Simulation summary

At the HSE06 hybrid DFT level, Mg2Cd3Se2Te3 (I-4m2) shows a volume of 32.1 Å³/atom.
At the GGA-PBEsol level, Cu2Ca2PAs (11-20) (P-6m2) (6.1 Å film) shows an ionization potential (IP) of 4.16 eV.
According to PET-OMat-S (machine-learned potential), a neutral missing N atom (VN) in AgMn3N (P-4m2) (30-atom cell, from the pure elements) (remark: doubtful) has a defect formation energy of 2.30 eV.
At the HSE06 hybrid DFT level, Mn substituting for Y in Y2BiO2 (I4/mmm) (1 in 10) shows an average DOS within approximately ±0.4 eV of the Fermi level of 0.108 states/eV per atom, a spin polarisation near the Fermi level of -0.08 %, a net μ_spin per cell of 4.015 Bohr magnetons and a highest spin moment of any atom of 3.380 Bohr magnetons.
According to MS-B86bl, a neutral missing O atom (VO) (6-fold site) in Fe2SrBa3O9 (P-3m1) (45-atom cell, from the pure elements) (remark: not the ground state; doubtful: it includes the strain energy of another functional's geometry) has a defect formation energy of 1.17 eV.
According to PBEsol+SOC, a Hf atom occupying a Cu lattice site (HfCu) in hexagonal β-CuCNS (1 in 8) has a net μ_spin per cell of 2.986 Bohr magnetons, a highest spin moment of any atom of 1.109 Bohr magnetons and a largest single-atom μ_orb (magnitude) of 0.197 Bohr magnetons.
According to r2SCAN+SOC, a neutral missing Hf atom (VHf) (site 2 of 4) in NbHf4C2N3 (Cm) (30-atom cell, from the pure elements) (remark: doubtful: it includes the strain energy of another functional's geometry) has a defect formation energy of 3.64 eV.
At the MACE-MPA-0 (machine-learned potential) level, Na10KCsAs4 (C2/m) shows a formation energy of -0.37 eV per atom.
According to HSE06 hybrid DFT, Nb2Ti2C3 (C2/m) (remark: doubtful: it includes the strain energy of another functional's geometry) has a formation energy of -0.87 eV per atom.
According to SevenNet-l3i5 (machine-learned potential), AlZn3Zr4 (P4/mmm) has a second-order elastic constant C44 of 57.61 GPa, a Poisson's ratio νH in the Hill approximation of 0.374, a longitudinal acoustic velocity (polycrystalline average) of 4.705 km s⁻¹, a transverse acoustic velocity vT in polycrystalline form of 2.108 km s⁻¹ and a θD from elastic constants of 266.3 K.
At the r2SCAN meta-GGA level, BiAg2BaAs (P4/nmm) (remark: without LO-TO splitting) shows an ω_max(Γ) of 198 cm⁻¹.
At the r2SCAN+rVV10 level, a neutral Hf-on-Ir antisite in HfIrAl5 (P4/mmm) (56-atom cell, from the pure elements) shows a defect formation energy of 5.20 eV.
According to HSE06 hybrid DFT, CuFe2Hf3 (110) (P4/mmm) (4.4 Å film) has a calculated VBM–CBM gap of 0.00 eV.
At the PBEsol+D3 level, Bi2BaAs (C2/m) shows a calculated VBM–CBM gap of 0.00 eV.
At the PBEsol+DMFT level, rutile-type RuO2 shows a largest persistent d-electron local moment in the paramagnet of 0.666 Bohr magnetons and a max. d-shell μ_inst of 1.667 Bohr magnetons.
According to PBEsol+D3(BJ), a Si atom occupying an Al lattice site (SiAl) (site 2 of 2) in ordered Ga0.4Al0.6P (C2) (1 in 9) (remark: doubtful: it includes the strain energy of another functional's geometry) has an energy of substitution of 1.44 eV.
According to WC, SnTa4C2P (P-6m2) (remark: doubtful: it includes the strain energy of another functional's geometry) has a formation energy of -0.66 eV per atom.
According to r2SCAN meta-GGA, the (10-10) surface of MgIrGe (P-62m) (22.8 Å film) has a surface energy per unit area of 1.73 J m⁻².
According to GGA-PBEsol, MnNaRb2H6 (11-20) (P-3m1) (11.9 Å film) has an E_vac − EF of 2.05 eV.
At the vdW-DF2 level, ZnSrBa2 (110) (P4mm) (11.4 Å film) shows an average DOS within approximately ±0.2 eV of the Fermi level of 1.339 states/eV per atom.
At the MACE-MPA-0 (machine-learned potential) level, a neutral missing Hf atom (VHf) in InIrHf (P-62m) (27-atom cell, from the pure elements) shows a defect formation energy of 2.61 eV.
According to HSE06 hybrid DFT, NiRu4 (010) (Immm) (5.5 Å film) (remark: doubtful: it includes the strain energy of another functional's geometry) has a surface energy per unit area of 3.30 J m⁻².
According to r2SCAN+SOC, S substituting for O (site 2 of 6) in Ca4LaB3O10 (Cm) (5% S) has a calculated width of the largest electronic gap close to EF of 4.612 eV and a calculated energy of the lowest unoccupied state relative to the highest occupied state of 4.612 eV.
At the r2SCAN meta-GGA level, a vanadium atom occupying a Si lattice site in SiWO5 (C2/c) (1 in 4) shows a net μ_spin per cell of 1 Bohr magnetons and a highest spin moment of any atom of 0.334 Bohr magnetons.
According to r2SCAN-L, TaHf2Se6 (C2/m) has a calculated VBM–CBM gap of 0.00 eV.
According to r2SCAN meta-GGA, Hf3Zr2CN4 (I4/mmm) (remark: doubtful) has an average DOS within approximately ±0.4 eV of the Fermi level of 0.255 states/eV per atom.
At the GGA-PBEsol level, NbTaScYO8 (P2) shows a formation energy of -3.27 eV per atom.
At the GGA-PBEsol level, a Fe atom occupying a W lattice site (FeW) in WBa2O5 (Pnma) (1 in 4) shows a net μ_spin per cell of 4 Bohr magnetons and a highest spin moment of any atom of 2.102 Bohr magnetons.
At the GGA-PBEsol level, GaZn4Au (110) (P4/mmm) (4.8 Å film) (remark: doubtful) shows an average DOS within approximately ±0.2 eV of the Fermi level of 0.401 states/eV per atom.
At the r2SCAN meta-GGA level, a neutral missing Nb atom (VNb) (site 1 of 2) in NbC (P63/mmc) (48-atom cell, Nb-rich) shows a defect formation energy of 4.72 eV.
According to GGA-PBEsol, a Hf atom occupying a W lattice site (HfW) in MoW2Ta2 (R-3m) (1 in 14) has an average DOS within approximately ±0.4 eV of the Fermi level of 0.632 states/eV per atom.
At the r2SCAN+D3(BJ) level, a Br atom occupying an O lattice site (BrO) (site 4 of 4) in squaric acid (C2HO2) (1 in 16) shows an energy of substitution of 3.81 eV.